| Crystal | Space group | System | Functional | Remark | Result |
|---|---|---|---|---|---|
| phosphonium bromide | No. 129 | atomically thin sheet, 2-layer | r²SCAN+D3(BJ) | - | cleaving energy 0.96 J/m2 |
| 2H-copper aluminum oxide | - | point defect Sb$_{\mathrm{Cu}}$, on 1 of 8 sublattice sites | HSE06 | doubtful | calculated widest DOS gap near the Fermi level E$_F$ 1.142 eV; net μ$_{spin}$ per cell 0.500 μB; maximum spin magnetic moment on a single atom 0.161 μB |
| Nb2Rh9Zn | P4/mmm | neutral Rh vacancy (site 1 of 4), 48-atom cell | r²SCAN+SOC | - | DOS within ~0.4 eV of E$_F$ 0.828 states/eV per atom |
| Li$_{14}$MnCuO$_9$ (lithium manganese copper oxide) | No. 143 | - | HSE06 | doubtful: it includes the strain energy of another functional's geometry | excess enthalpy over a mechanical mixture of P-3 Li$_{14}$Mn$_2$O$_9$ and P-3 Li$_{14}$Cu$_2$O$_9$ 13.85 meV/atom |
| In$_2$GeSiO$_7$ | No. 8 | - | DD-RSH-CAM | - | calculated widest DOS gap near the Fermi level E$_F$ 6.043 eV; calculated gap between the highest occupied and lowest unoccupied levels 6.043 eV |
| ScFeAl$_2$ intermetallic | No. 123 | - | LDA | - | calculated VBM–CBM gap 0.00 eV |
| FePt3 | I4/mmm | - | PBEsol+DMFT | - | largest paramagnetic-state d-shell local moment at long times 2.823 μB; largest instantaneous d-shell moment m$_{inst}$ 2.986 μB |
| Sr$_2$MoAlO$_6$ (strontium molybdenum aluminum oxide) | No. 225 | neutral point defect Vac$_{\mathrm{O}}$, calculated in a cell of 40 atoms | LDA | - | DOS within ~0.4 eV of E$_F$ 0.435 states/eV per atom; spin polarisation near the Fermi level 23.64 %; net μ$_{spin}$ per cell 4.513 μB; maximum spin magnetic moment on a single atom 1.534 μB |